Calculated properties

[PBEsol at r²SCAN's lattice] gallium mononitride (GaN), (B_Ga + As_N) complex, charge +2, C1 symmetry, local vibrational mode: the 2nd highest of 8: ν_harm = 897 cm^-1
[r2SCAN meta-GGA] non-crystalline In–Ga–Zn oxide with [In]:[Ga]:[Zn] = 2:1:3, O atom (bonded to 1 In and 2 Zn; 3.77 Å from the defect) at an O vacancy (charge +2; the missing O was bonded to 1 Ga and 2 Zn; nearest metals Zn at 2.0 Å, Ga at 2.4 Å, Zn at 2.7 Å, Zn at 2.8 Å and Ga at 3.3 Å) (remark: such values missed their lab check; a learned potential made the glass; includes a lasting rearrangement of the glass): C_Q(¹⁷O) = 4.24 MHz, asymmetry parameter of the nuclear quadrupole interaction = 0.73
[RPBE//rev-vdW-DF2] SiBrCH3 adsorbed on Si/Ti-terminated C54-TiSi2(131) (axes a < b < c) (remark: the same calculation in rev-vdW-DF2 missed its lab check; some starts fell apart, so it may be short-lived): formation energy relative to CH4(g), SiH4(g), HBr(g) and H2(g) = -0.96 eV
[rev-vdW-DF2] subsurface interstitial N under the Si/Ti-terminated TiSi(210) surface, axes b < c < a, 1.0 N atoms/nm², most stable site up to 2.15 Å deep: largest shift in a host atom's position = 0.27 Å, lattice distortion energy of the host = 0.68 eV
[PBEsol (partly with r²SCAN force constants) + T-matrix] cubic BAs (space group F-43m), In on B's site, neutral (remark: not checked against measurements; from a small supercell, whose images affect the defect strongly): lowest resonant phonon-scattering frequency, sharp or broad, from the scattering phase shifts = 2.7 THz
[r²SCAN+rVV10 on r²SCAN geometries] an extra Al atom in amorphous Si4O5N2, charge 0, mean over cells (remark: not checked against measurements; a learned potential made the glass; charge or spin leaves the guest in some cells; a lower path may be missing): migration energy barrier to a distance of 10 Å, referenced to the lowest site = 3.16 eV
[HSE06 hybrid DFT] amorphous ternary oxide containing gallium and zinc in a mole ratio of 1 to 2, O vacancy holding one H (charge 0; as H on metal; the missing O was bonded to 2 Ga and 1 Zn; nearest metals Zn at 1.6 Å, Ga at 2.0 Å, Ga at 2.6 Å, Ga at 3.2 Å and Zn at 3.2 Å) (remark: not checked against measurements; a learned potential made the glass; it may ionize in a larger cell): energy measured from the midpoint of the two neighbouring charge states' energies (never thermodynamically stable if positive) = 1.12 eV
[CCSD(T)//ωB97X-D3(BJ)] gas-phase dissociation Ge(NHMe)(NEtMe) → Ge(NHMe) + NEtMe (remark: not checked against measurements): dissociation energy at 0 K = 3.12 eV
[ωB97M-V//ωB97X-D3(BJ)] gas-phase protolysis Sc(Me-amd)Cp2 + HCOOH → Sc(Me-amd)(HCOO)Cp + CpH, Me-amd: N,N'-dimethylacetamidinate (remark: this method missed its lab check on transition metals' reaction enthalpies): H(products) − H(reactants) at 298 K = -39.8 kJ/mol, Gibbs free energy of reaction at 100 °C and 1 bar = -42.8 kJ/mol, Gibbs free energy of reaction at 200 °C and 1 bar = -43.7 kJ/mol, Gibbs free energy of reaction at 300 °C and 1 bar = -44.5 kJ/mol, Gibbs free energy of reaction at 400 °C and 1 bar = -45.2 kJ/mol
[r²SCAN+rVV10//rev-vdW-DF2] Ni(iPr-dad)2 adsorbed on Ni/Si-terminated NiSi(111) precovered with 3.9 CH3 per nm², 1.54 nm² cell, iPr-dad: 1,4-diisopropyl-1,4-diazabutadiene (remark: the same calculation in rev-vdW-DF2 missed its lab check on clean surfaces; it binds differently on the clean surface): adsorption energy relative to that on the clean surface (positive = destabilized) = 1.15 eV
[r2SCAN meta-GGA] Cu substituted at Sc sites of the Al3Sc(111)/wurtzite AlN(000-1) coincidence interface, N-terminated on the AlN side, substituting on the most compressed Sc site, one solute atom per 1.16 nm², matched at 4:13 surface cells, rotated by 13.9°, AlN strained by 3.2% and 3.2% (remark: not checked against measurements; an idealized interface, with no sites tried inside the AlN; the solute relaxes over 1 Å off that site): bulk-to-segregation-site energy difference for the solute, substitutional in bulk Al3Sc as reference (negative = exothermic segregation) = -0.78 eV
[PBEsol on HSE06 geometries] β-gallium sesquioxide (space group No. 12), vanadium atom occupying a Ga lattice site, charge +1, spin 1/2, on the Ga site with 6 O at a mean 2.00 Å, about Cs symmetry, nucleus: Ga with 4 O at 1.82 to 1.89 Å, 3.34 Å from the atom with the most spin, mean of 2 alike: Voronoi atomic spin population ρ = 0.000 electrons
[HSE06 ΔSCF on r²SCAN+rVV10 geometries] clean h-La2O3(0001) surface, O atom (bonded to Ru) of intact adsorbed RuO4, coverage 0.83 per nm² (remark: its lab check passed, but had no case like this; the substrate's O line converged slowly; a little less sure, as it converged slowly): oxygen 1s core-electron binding energy shift (ΔCEBE) from the same level in the substrate = 2.17 eV
[r²SCAN ΔSCF] amorphous Al2O3 between Mo(110) electrodes with 6.2 more O per nm², added B atom (bonded to 1 O at 1.37 Å and 4 Mo at 2.17 to 2.58 Å; 1.2 Å outside the electrode's outer plane) at interstitial B (1.2 Å outside the electrode's outer plane) in a stack (remark: atoms' shifts narrowly missed their lab check; one small model of the interface; the stack has a lower, rebuilt form; includes a wider rearrangement of the stack; atoms move off their sites; the oxide's binding energies are probably too high): B 1s BE (vs. EF, calibrated to one measured line) = 188.49 eV
[r2SCAN meta-GGA] Ru occupying Al sites at the coincidence-lattice interface of Al3Sc(111) against N-terminated TaN(0001) (WC structure), one solute atom per 0.87 nm², matched at 1:4 surface cells, rotated by 0°, TaN strained by -1.6% and -1.6% (remark: this method missed its lab check; an idealized interface, with no sites tried inside the TaN; the conductor would break within itself first; the fracture surfaces are metastable): Rice-Wang ΔW_sep per solute, solute retained on the cleaved Al3Sc surface (< 0 embrittling) = 0.64 eV, shift in the work of separation per unit interface area due to segregation, for cleavage leaving the solute on Al3Sc = 0.12 J/m²
[optB88-vdW on rev-vdW-DF2 geometries] clean Co(0001), ordered monolayer of the alkyne C8H6 (R-C≡CH → RCC* + ½ H2, R = phenyl), 4.76 molecules per nm², 2 per cell (remark: not checked against measurements; uncertain by about 0.2 μB): m_spin(coated FM slab) − m_spin(uncoated FM slab) = -2.0 μB per molecule
[HISS] an O vacancy holding one H in amorphous In-Ga-Sn oxide (In:Ga:Sn = 1:1:1), Fermi level at the conduction band minimum, against ½O2 and ½H2 (remark: a learned potential made the glass; not checked against measurements): standard deviation of the formation energy over sites, charge state +1 = 0.28 eV
[r²SCAN+rVV10//rev-vdW-DF2] loss of one H atom from adsorbed CH3CH(CH3)OH to the Mo(110) surface, leaving CH3CH(CH2)OH* and H*, at a chlorine precoverage of 8.0 atoms per nm², 1.12 nm² cell (remark: the same calculation in rev-vdW-DF2 missed its lab check on clean surfaces' barriers; the layer rearranges into a higher form than its reference, and a lower one may exist; the barrier may be too high, as the path starts above the reactants' lowest state): Ea from the adsorbed reactant = 1.55 eV
[rev-vdW-DF2 on r²SCAN+rVV10 geometries] SiO2 glass with six Si atoms per OH group (represented by Si36O75H6), reaction Si-O + HBr → Si-Br + H-O of one molecule with one Si-O bond, at one 1.61 Å bond picked as typical, with the attacked Si bonded to 4 O, and the leaving O to 2 Si at an angle of 170° to the bond (remark: the same calculation in r2SCAN+rVV10 missed its lab check on reaction energies; the glass is a bond-switching model; the attacked bond doesn't fully break): ΔEr with respect to the isolated gas molecule and the empty glass host (exothermic if < 0) = 1.19 eV
[HSE06 hybrid DFT] 4H-carborundum, complex of a vanadium atom occupying a Si lattice site and a F atom occupying a C lattice site, 4H polytype, charge +1, spin 3/2, on the hexagonal site of C and the quasi-cubic site of Si, about C1 symmetry (remark: this charge is never the stable one; a state with opposed spins is lower; the ground state is unsure): combined contribution of all carbon atoms to the net spin magnetisation = 0.19 electrons, combined contribution of all fluorine atoms to the net spin magnetisation = 0.14 electrons, combined contribution of all silicon atoms to the net spin magnetisation = 0.66 electrons, combined contribution of all vanadium atoms to the net spin magnetisation = 2.01 electrons
[RPBE//rev-vdW-DF2] reaction Rh(acac)(cod)* → Rh(cod)* + acac* on Rh(211), acac: acetylacetonate, cod: 1,5-cyclooctadiene (remark: this method puts whole depositions too far uphill): reaction energy with each species adsorbed separately = -1.26 eV
[harmonic transition-state theory on RPBE//rev-vdW-DF2] the reaction ZrCp2Cl* + Al(CH3)3Cl* → Zr(CH3)Cp2Cl* + Al(CH3)2Cl* on Al-terminated D023-ZrAl3(110) (remark: a lower minimum lies just before the saddle; only an estimate, as no saddle converged): log10 k_fwd (s⁻¹ per site, unit coverages) at 200 °C = 0.6, log10 k_fwd (s⁻¹ per site, unit coverages) at 300 °C = 2.6, log10 k_fwd (s⁻¹ per site, unit coverages) at 400 °C = 4.1
[HISS] an O vacancy near the interface of SiO2 on the polar faces of 4H-SiC, 3.1 Å into the amorphous SiO2 from interface 1, the Si face, (0001), of 4H-SiC against SiO2, total charge 0, reaction: Si-Si + HF → Si-F + H-Si (remark: one path at one site in one model; not checked against measurements): initial-state energy relative to the isolated neutral site and gas-phase HF = 0.41 eV, TS energy referenced to the separated reactants, neutral site and gas-phase HF = 1.14 eV, EFS − E(site⁰) − E(HF, gas) = -1.50 eV
[harmonic transition-state theory on RPBE//rev-vdW-DF2] the reaction AlClI2* → AlClI* + I* on Al/Cu-terminated θ-CuAl2(101): log10 of the forward rate constant in s⁻¹ at 200 °C = 12.2, log10 of the forward rate constant in s⁻¹ at 300 °C = 12.2, log10 of the forward rate constant in s⁻¹ at 400 °C = 12.3, log10 of the reverse rate constant in s⁻¹ at 300 °C, per site at unit coverages = 10.9, common logarithm of the reaction probability per molecule striking the surface from the gas at 300 °C = 0.0